Calculated properties

GGA-PBEsol run on NiAs-type AlP in P63/mmc, Ir substituting for Al, 2.78% Ir (remark: doubtful) finished: electronic DOS in a window of about ±0.4 eV centered on the Fermi energy = 0.209 states/eV per atom